DFT results

[scalar-relativistic Hartree-Fock] an isolated pair of neutral K and Cr atoms, lowest electronic state found, relative to the separate atoms (remark: not checked against measurements): potential energy of interaction with the atoms 0.5 Å apart = 915.7 eV, potential energy of interaction with the atoms 0.6 Å apart = 538.8 eV, potential energy of interaction with the atoms 0.7 Å apart = 312.8 eV, potential energy of interaction with the atoms 0.8 Å apart = 188.0 eV, potential energy of interaction with the atoms 0.9 Å apart = 122.0 eV, potential energy of interaction with the atoms 1 Å apart = 83.29 eV
[scalar-relativistic PBE0] isolated neutral Rb–Te atom pair, lowest-energy state found, with respect to the isolated atoms (remark: not checked against measurements): potential energy of interaction with the atoms 1.3 Å apart = 79.77 eV, potential energy of interaction with the atoms 1.4 Å apart = 55.37 eV, potential energy of interaction with the atoms 1.5 Å apart = 38.47 eV, potential energy of interaction with the atoms 1.6 Å apart = 26.83 eV, potential energy of interaction with the atoms 1.8 Å apart = 13.12 eV, potential energy of interaction with the atoms 2 Å apart = 5.959 eV
[scalar-relativistic Hartree-Fock] isolated neutral Sc–Sb atom pair, lowest-energy state found, with respect to the isolated atoms (remark: not checked against measurements): potential energy of interaction with the atoms 2 Å apart = 4.705 eV, potential energy of interaction with the atoms 2.2 Å apart = 2.138 eV, potential energy of interaction with the atoms 2.4 Å apart = 0.791 eV
[scalar-relativistic MP2] isolated neutral Al–Nb atom pair, lowest-energy state found, with respect to the isolated atoms (remark: not checked against measurements): potential energy of interaction with the atoms 1.4 Å apart = 18.45 eV, potential energy of interaction with the atoms 1.6 Å apart = 7.419 eV, potential energy of interaction with the atoms 2 Å apart = 0.009 eV, potential energy of interaction with the atoms 2.2 Å apart = -1.472 eV, potential energy of interaction with the atoms 2.4 Å apart = -1.992 eV